First-principles data

formula; space group; case; theory; remark; result
m-hafnium dioxide; -; Nb-Sr pair (Nb_{Hf}–Sr_{Hf}), most stable geometry for each charge state; DD-r²SCAN; "the pair may not be bound; not checked against measurements"; "transition level ε(−2/−3) measured from the VBM 5.50 eV; pressure coefficient of the (-2/-3) transition level relative to the valence band maximum 39 meV/GPa; pressure coefficient of EC − ε(-2/-3) -31 meV/GPa"
diamond cubic silicon; Fd-3m; Bi-Sb pair (Bi_{Si}–Sb_{Si}), total magnetic moment 1 μB for q = +1 and 0 μB for q = 0; HISS; "it has rearranged away from the named sites; the pair isn't bound at some charges; this method missed its lab check"; "transition level ε(+1/0) measured from the VBM 1.14 eV; transition level ε(+1/0) measured down from the CBM 0.28 eV"